Within rigid-ion Morse (force field), TiSiO$_4$ [Cmmm] is found to have a Voigt–Reuss–Hill shear modulus of 128.7 GPa and a Hill-averaged Young's modulus of 332.8 GPa.
Within SevenNet-l3i5 (machine-learned potential), CdIn2GeO6 [P-6m2] is found to have a Voigt–Reuss–Hill shear modulus of 30.62 GPa, a Hill-averaged Young's modulus of 83.64 GPa, a c$_{11}$ of 189.2 GPa, a c$_{12}$ of 142.4 GPa, a c$_{13}$ of 71.40 GPa and a c$_{33}$ of 96.74 GPa.
hexagonal-diamond Ge [P6$_3$/mmc] was studied in GGA-PBEsol, where its Voigt–Reuss–Hill shear modulus equals 46.58 GPa, its Hill-averaged Young's modulus equals 113.0 GPa, its energy difference ΔE with respect to the Cmcm phase equals -74.32 meV per atom, its ν (Hill average) equals 0.213, its H$_V$ (empirical estimate) equals 7.033 GPa and its polycrystalline longitudinal sound velocity equals 4.914 km s⁻¹. Experiment gives Ge (Fd-3m) a shear modulus of 54.5 GPa (isotropic aggregate from single-crystal elastic constants), a Young's modulus of 130.3 GPa (298 K, quasi-isotropic), a Poisson's ratio of 0.28, a microindentation hardness of 800 kgf/mm² (single crystal) and a longitudinal speed of sound of 5400 m/s (low frequency).
Within PET-OMAD-S (machine-learned potential), CdTiP$_2$ [R3m] is found to have a Voigt–Reuss–Hill shear modulus of 14.88 GPa, a Hill-averaged Young's modulus of 39.91 GPa, a c$_{11}$ of 95.71 GPa, a c$_{12}$ of 71.60 GPa, a c$_{13}$ of 2.30 GPa and a c$_{33}$ of 66.61 GPa.
InGaAs2 [P3m1] was studied in GGA-PBEsol, where its Voigt–Reuss–Hill shear modulus equals 31.00 GPa, its Hill-averaged Young's modulus equals 79.39 GPa, its c$_{11}$ equals 102.8 GPa, its c$_{12}$ equals 42.71 GPa, its c$_{13}$ equals 30.74 GPa and its c$_{33}$ equals 129.1 GPa.
Cs$_2$MgS$_2$O$_6$ [R$\bar{3}$m] was studied in MACE-MPA-0+D3(BJ) (machine-learned potential), where its Voigt–Reuss–Hill shear modulus equals 22.97 GPa, its Hill-averaged Young's modulus equals 58.92 GPa, its c$_{11}$ equals 109.1 GPa, its c$_{12}$ equals 46.49 GPa, its c$_{13}$ equals 25.97 GPa and its c$_{33}$ equals 44.03 GPa.
Within PET-OMAD-S (machine-learned potential), ordered Ga$_{0.8}$In$_{0.2}$As [R3m] is found to have a Voigt–Reuss–Hill shear modulus of 32.83 GPa, a Hill-averaged Young's modulus of 83.34 GPa, a c$_{11}$ of 109.2 GPa, a c$_{12}$ of 37.49 GPa, a c$_{13}$ of 31.47 GPa and a c$_{33}$ of 122.6 GPa.
Pt$_3$Ir$_5$Si$_4$ [P3m1] was studied in MACE-MPA-0 (machine-learned potential), where its Voigt–Reuss–Hill shear modulus equals 62.60 GPa, its Hill-averaged Young's modulus equals 169.4 GPa, its c$_{11}$ equals 348.9 GPa, its c$_{12}$ equals 204.7 GPa, its c$_{13}$ equals 181.9 GPa and its c$_{33}$ equals 166.2 GPa.
Nb$_4$CN$_3$ [Cm] was studied in MACE-MPA-0 (machine-learned potential), where its Voigt–Reuss–Hill shear modulus equals 137.0 GPa, its Hill-averaged Young's modulus equals 364.1 GPa, its ω$_{max}$(Γ) of the simulation cell equals 580.0 cm^-1, its total-energy difference E − E(ordered Cmm2) equals -0.142 meV per atom, its ν (Hill average) equals 0.329 and its polycrystalline longitudinal sound velocity equals 8.206 km s⁻¹.
La2AuAgSb4 [P-4m2] was studied in PET-OMat-S (machine-learned potential), where its Voigt–Reuss–Hill shear modulus equals 32.42 GPa, its Hill-averaged Young's modulus equals 82.47 GPa, its c$_{11}$ equals 105.1 GPa, its c$_{12}$ equals 44.18 GPa, its c$_{13}$ equals 43.33 GPa and its c$_{33}$ equals 76.74 GPa.
Within GGA-PBEsol, cubic GaSb is found to have a Voigt–Reuss–Hill shear modulus of 31.03 GPa, a Hill-averaged Young's modulus of 77.67 GPa, a c$_{11}$ of 81.27 GPa, a c$_{12}$ of 37.48 GPa, a c$_{44}$ of 39.20 GPa and a ν (Hill average) of 0.251. When it is measured, the shear modulus is 34 GPa (polycrystal, 298 K), the Young's modulus is 76 GPa (cubic, 298 K), the C11 is 88.4 GPa (cubic, single crystal), the C12 is 41.43 GPa (zinc blende), the C44 is 43 GPa and the Poisson's ratio is 0.3 (sphalerite).
Within MACE-MPA-0 (machine-learned potential), BeZn$_2$ [Amm2] is found to have a Voigt–Reuss–Hill shear modulus of 38.01 GPa and a Hill-averaged Young's modulus of 99.48 GPa.
LaYLu$_2$O$_6$ [Pm] was studied in SevenNet-l3i5 (machine-learned potential), where its Voigt–Reuss–Hill shear modulus equals 41.44 GPa, its Hill-averaged Young's modulus equals 112.7 GPa, its ν (Hill average) equals 0.359, its polycrystalline longitudinal sound velocity equals 4.873 km s⁻¹, its S-wave velocity of the polycrystalline material equals 2.282 km s⁻¹ and its elastic-constant Debye temperature T$_D$ equals 316.9 K.
3R-WS$_2$ was studied in LDA, where its Voigt–Reuss–Hill shear modulus equals 54.42 GPa, its Hill-averaged Young's modulus equals 130.6 GPa, its c$_{11}$ equals 270.3 GPa, its c$_{12}$ equals 62.13 GPa and its c$_{13}$ equals 19.88 GPa. Experiment gives WS2 (P63/mmc) a Young's modulus of 302.4 GPa (monolayer).
PdPtSbSn [P3m1] was studied in PET-OMAD-S (machine-learned potential), where its Voigt–Reuss–Hill shear modulus equals 38.72 GPa, its Hill-averaged Young's modulus equals 104.9 GPa, its c$_{11}$ equals 155.1 GPa, its c$_{12}$ equals 101.3 GPa, its c$_{13}$ equals 91.74 GPa and its c$_{33}$ equals 205.5 GPa.
Within PET-OMAD-S (machine-learned potential), GaB$_{12}$C$_2$ [R$\bar{3}$m] is found to have a Voigt–Reuss–Hill shear modulus of 181.5 GPa, a Hill-averaged Young's modulus of 416.0 GPa, a c$_{11}$ of 479.1 GPa, a c$_{12}$ of 107.1 GPa, a c$_{13}$ of 16.89 GPa and a c$_{33}$ of 524.7 GPa.